DFT results

r2SCAN+rVV10 with HSE06 band edges gives the point defect O<sub>i</sub> in TmOI in #129 (under the most favorable growth conditions for the defect) (remark: further charges may be stable) a charge-state 0 formation energy (E<sub>F</sub> at the VB maximum) of 3.40 eV, a charge-state -1 formation energy (E<sub>F</sub> at the VB maximum) of 5.64 eV and a charge-state -2 formation energy (E<sub>F</sub> at the VB maximum) of 8.54 eV. r2SCAN predicts that a statistically disordered mixed crystal of B<sub>0.867</sub>Ni<sub>0.133</sub>As in #216 has a volume per atom of 14 Å³ per atom. r2SCAN+U gives columbite-type NiV<sub>2</sub>O<sub>6</sub> in #60 a shortest V–O bond length of 1.68 Å and a shortest Ni–O bond length of 2.02 Å. r2SCAN+rVV10 with HSE06 band edges predicts that the point defect Pr<sub>Na</sub> in NaPrTe<sub>2</sub> in #227 (remark: further charges may be stable; 4f levels left out) has an E(+2/+1) - E<sub>VBM</sub> of 1.49 eV and an E<sub>CBM</sub> - E(+2/+1) of 0.14 eV. r2SCAN+rVV10 with HSE06 band edges predicts that Li on Cd's site in Mg2Cd2TeSe3 in C2 (in the growth that favours it most) (remark: further charges may be stable) has a defect formation energy with E<sub>F</sub> halfway between the VBM and CBM of 0.50 eV. r2SCAN with HSE06 band edges gives the point defect N<sub>S</sub> in CuNbS<sub>3</sub> in #62 (multiplicity 4, Wyckoff letter c, fractional position 0.28, 0.25, 0.4) (remark: further charges may be stable) an E(+1/−1) - E<sub>VBM</sub> of 0.10 eV and an E<sub>CBM</sub> - E(+1/−1) of 0.91 eV. r2SCAN with HSE06 band edges gives the point defect V<sub>O</sub> in Cu<sub>2</sub>ScGaO<sub>4</sub> in #164 (Wyckoff position 2d (1/3, 2/3, 0.42), most favorable growth conditions for the defect) (remark: further charges may be stable) a charge-state +2 formation energy (E<sub>F</sub> at the VB maximum) of 2.04 eV, a charge-state +1 formation energy (E<sub>F</sub> at the VB maximum) of 2.52 eV and a charge-state 0 formation energy (E<sub>F</sub> at the VB maximum) of 3.28 eV. r2SCAN+U+rVV10 predicts that CoO2 in C2/m has a single-layer thickness (outermost atoms, center to center) of 1.87 Å, a layer strain upon isolation from the bulk of -0.2 %, an interlayer d-spacing of the bulk of 4.37 Å and a minimum interatomic separation between neighbouring layers of 2.96 Å. r2SCAN predicts that the Ba<sub>5</sub>Cr<sub>5</sub>O<sub>14</sub>(10-10) surface in #164 (Ba<sub>2</sub>CrO<sub>2</sub> termination above O) has a surface energy of 1.0 J m⁻². r2SCAN predicts that the (001) surface of Mg5Pt4Au in P4/mmm (ending in Au over Mg and, on the other side, ending in Mg over Pt, Mg, Pt, Mg, Pt, Mg and Pt) has an averaged surface energy E<sub>surf</sub> of 1.18 J m⁻² and a mean surface stress (f<sub>xx</sub> + f<sub>yy</sub>)/2 (tension positive) of 1.5 N/m. r2SCAN gives the YNiCu<sub>4</sub>(10-10) surface in #187 (YCu termination above Ni and, on the other side, Cu termination above 2 Cu) an averaged surface energy E<sub>surf</sub> of 1.54 J m⁻² and a mean surface stress (f<sub>xx</sub> + f<sub>yy</sub>)/2 (tension positive) of 1.6 N/m. r2SCAN+rVV10 with HSE06 band edges predicts that S on Sb's site in GeSb4S7 in P21/m (site 2e at 0.84 0.25 0.03) has an E(+1/−1) - E<sub>VBM</sub> of 0.55 eV and an E<sub>CBM</sub> - E(+1/−1) of 1.08 eV. r2SCAN with HSE06 band edges gives the point defect F<sub>Se</sub> in Zn<sub>8</sub>TeSe<sub>7</sub> in #216 (24g (0.5, 0.25, 0.25), in the defect's most favourable growth limit) a defect formation energy with E<sub>F</sub> halfway between the VBM and CBM of 0.92 eV. r2SCAN with HSE06 band edges predicts that the point defect H<sub>i</sub> in 8H-ZnS in #186 has an E(+1/−1) - E<sub>VBM</sub> of 2.16 eV and an E<sub>CBM</sub> - E(+1/−1) of 1.23 eV. HSE06 gives Sr<sub>Hf</sub>–Y<sub>Hf</sub> in monoclinic HfO<sub>2</sub> in #14 (remark: the host may rearrange around Sr_Hf–Y_Hf(0); the host may rearrange around Sr_Hf(+2); the host may rearrange around Y_Hf(+1)) an association energy for Fermi level at the host's own trapped hole's level (energy released on pairing) of -0.27 eV. r2SCAN predicts that the dilute limit of Y doping in purple plague (AuAl<sub>2</sub>) in #225 (remark: it replaces Al) has a solution energy E<sub>sol</sub> at solute saturation of 1.80 eV, a volume difference relative to the pure host of 17.1 Å³ per solute atom and a strongest impurity–vacancy binding energy (vacancy on a neighbouring site) of 0.78 eV. r2SCAN predicts that Ti2Cu3 in P4/nmm has a magnetization M of 0.0 μB/atom. r2SCAN predicts that the C15 GdFe<sub>2</sub>(1 1 0) surface (GdFe termination above Fe) has a work function φ of 3.1 eV. r2SCAN gives Ag and Ga on each other's sites in α-AgGaO2 in R-3m (charge: 0) a defect formation energy E<sub>form</sub> of a closely spaced antisite pair of 5.32 eV. r2SCAN+rVV10 gives the (13-3) surface of V3(P2S6)2 in C2 (ending in 2 P over 2 S) a work function φ of 5.9 eV. r2SCAN with HSE06 band edges gives the point defect V<sub>O</sub> in Ca<sub>2</sub>B<sub>6</sub>O<sub>11</sub> in #14 (lattice site 4e (0.07, 0.2, 0.15), growth environment where the defect forms most readily) (remark: further charges may be stable) a defect formation energy with E<sub>F</sub> halfway between the VBM and CBM of 2.10 eV. HSE06 predicts that the point defect C<sub>O</sub> in NaTa<sub>3</sub>O<sub>8</sub> in #72 (Wyckoff position 16k (0.19, 0.36, 0.3)) (remark: further charges may be stable) has an E(+4/+2) - E<sub>VBM</sub> of 2.94 eV, an E<sub>CBM</sub> - E(+4/+2) of 1.29 eV, an E(+2/0) - E<sub>VBM</sub> of 3.04 eV, an E<sub>CBM</sub> - E(+2/0) of 1.19 eV, an E(0/−2) - E<sub>VBM</sub> of 3.24 eV and an E<sub>CBM</sub> - E(0/−2) of 0.99 eV. r2SCAN predicts that the Ba<sub>6</sub>Ga<sub>5</sub>N(10-14) surface in #167 (Ba termination above Ba and 2 Ga) has a mean in-plane tensile surface stress of 0.8 N/m. HSE06 predicts that the olivine-type MgAl<sub>2</sub>S<sub>4</sub>(0 1 0) surface (half a layer of AlS<sub>2</sub> termination above MgAlS<sub>2</sub>, from the bulk band edges) has a valence band maximum below the vacuum level of 7.7 eV.